Computed values

Task: estimate the DFT-PBEsol result for tetragonal LaIr<sub>2</sub>Al<sub>2</sub>B in P4/mmm.
Answer: calculated band gap E<sub>g</sub> 0.00 eV

Task: estimate the DFT-HSE06 result for orthorhombic tungsten trioxide in Pbcn (-0.5% axial strain in the [100] direction).
Answer: cell parameter a 7.531 Å, average nearest-neighbour interatomic distance 1.776 Å and strain averaged over the two transverse directions 0.690 %